[r2SCAN+rVV10 shifted to the HSE06 gap] tetragonal silver tungsten sulfide (Ag2WS4) (space group I-42m): refractive index in the long-wavelength limit = 2.60, high-frequency dielectric constant ε∞ = 6.76, real part of the complex refractive index at 589 nm = 2.95, long-wavelength refractive-index anisotropy = 0.085, refractive-index anisotropy at 589 nm = 0.016, absorption threshold for vertical transitions at α = 1 μm⁻¹ = 2.50 eV
[DFT-r2SCAN] rhombohedral In2Ta2NbS6 (space group R32): average volume per atom = 22 A^3/atom